Computed values

Compound; Symmetry; Case; Functional; Remark; Result
O-vacancy defect in a-In-Ga-Zn-O of metal composition In:Ga:Zn = 3:1:2 (atomic); -; 168-atom model no. 6; HISS + transition-state theory with r2SCAN prefactors; "a learned potential made the glass; not checked against measurements; corrected for the glass's own relaxation; a lower path may be missing"; "log10 D (cm²/s) at 100 °C, q = +2 -23.8; log10 D (cm²/s) at 200 °C, q = +2 -19.0; log10 D (cm²/s) at 300 °C, q = +2 -15.9; log10 D (cm²/s) at 400 °C, q = +2 -13.6"
hydroxylated monoclinic ZrO2(001), with 7.5 bridging OH per nm², after replacing 1.9 OH per nm² by F; -; 1.07 nm² cell; r2SCAN+rVV10; from a provisional projection; "average F–Zr ICOHP of added F bonded to 2 Zr -3.46 eV; ICOBI_avg (F–Zr) for added F with 2 F–Zr bonds 0.37"
a-In2O3; -; "In atom (bonded to 6 O; 3.85 Å from the defect) at an O vacancy holding one H (charge +1; as H on metal; the missing O was bonded to 4 In; nearest metals In at 1.9 Å, In at 2.2 Å, In at 2.2 Å, In at 2.7 Å and In at 3.4 Å)"; HSE06 on r2SCAN geometries; "such values missed their lab check, which had only other elements; a learned potential made the glass"; C_Q(¹¹⁵In) 189 MHz
GaP; -; Hg_Ga center, most favourable atomic arrangement for each defect charge; DD-r2SCAN; not checked against measurements; "acceptor ionization energy (0/-) 0.20 eV; dε(0/-1)/dP, referenced to the VBM -1 meV/GPa; pressure coefficient of the (0/-1) transition level relative to the conduction band, as depth below the CBM -17 meV/GPa"
inward diffusion of S at the Ru(10-10) surface; -; 1.4 S atoms/nm², from its most stable site on the surface to that 2.15 to 4.3 Å deep; r2SCAN+rVV10 on rescaled rev-vdW-DF2 geometries; "not checked against measurements; the saddle leads to a state with a displaced host atom"; overall energy barrier without zero-point correction 6.85 eV
oxidative attack of H2O2 together with NH3 on the Si–Si bond of the silicon model cluster SiH2F-SiH3 in water; -; +3 explicit H2O, [preassociated etchant] = 1 M, stepwise oxidation; B3LYP-D4/C-PCM; this method missed its lab check; Gibbs free energy at 25 °C of the upper point relative to the lower point (points taken from the ωB97M-V barrier) 24.2 kJ/mol
zinc-blende SiGe; F-43m, #216; W_i center, an ordered alloy, charge +1, spin 1/2, about C3v symmetry, nucleus: Ge with 4 Si at 2.40 to 2.52 Å and 1 W at 2.79 Å, 2.79 Å from the atom with the most spin, mean of 3 alike; r2SCAN on HSE06 geometries; "sensitive to the k-mesh; the isotropic part lacks core polarization"; "isotropic ⁷³Ge hyperfine constant -3.91 MHz; anisotropic ⁷³Ge hyperfine coupling constant b (A∥ = a + 2b) -3.87 MHz"
Al-terminated NiAl(100) with one Al atom in the surface plane replaced by Ga; -; -; BEEF-vdW on rescaled rev-vdW-DF2 geometries; the same calculation in rev-vdW-DF2 missed its lab check on pure metals; E_seg (vs. equivalent site 5.7 Å deep, negative when this site is preferred) -0.56 eV
hydroxylated (-111) face of monoclinic-phase HfO2 bearing 2.3 terminal and 2.3 bridging OH groups per square nanometer; -; "surface Hf atom (bonded to 6 O, and to O of the adsorbate; 1.9 Å below the adsorbate-free surface's top heavy atom; one of 4 alike) beside intact adsorbed Cr(CO)6, adsorption density 0.76 nm⁻²"; r2SCAN ΔSCF on r2SCAN+rVV10 geometries; "its lab check passed, but had no case like this; a bond of the surface opens; less sure for a transition metal in a compound"; initial-state part of BE(Hf 4f7/2) − BE(substrate Hf 4f7/2) 0.05 eV
zinc blende BeO doped with 25% Mg on the cation sites; -; zero pressure, one Be36Mg12O48 SQS; DFT-LDA; not checked against measurements; ΔE relative to wurtzite 49.0 meV per formula unit
BN; F-43m, #216; Zn_i center, charge state 0, 1×10²⁰ defects per cm³; HSE06 (partly with r2SCAN force constants) + T-matrix and Boltzmann transport; "the same calculation in r2SCAN missed its lab check; from a small supercell, whose images affect the defect strongly"; "phononic thermal conductivity kph at 200 K 318 W/m-K; phononic thermal conductivity kph at 400 K 210 W/m-K; phononic thermal conductivity kph at 600 K 194 W/m-K"
clean Si(001)-2×1, strained by +3.0% in its plane; -; neutral Bi atom on Si's site, 2.51 nm² cell; r2SCAN+rVV10; "a bare dimer is flat rather than buckled in some state; on this stretched face a flat dimer may be lower; the reference has a trapped carrier, so it depends on that one's depth"; "average bismuth–host bond length (bismuth in the second atomic layer) 2.71 angstrom; mean Bi–host bond length in the third atomic layer (between the dimer rows) 2.70 angstrom; mean nearest-neighbour Bi–host distance in the fourth atomic layer, between dimer rows 2.69 angstrom; mean Bi-host bond distance (Bi in the 6th atomic layer) 2.65 angstrom; mean Bi–host bond distance at a ninth-layer site 2.65 angstrom"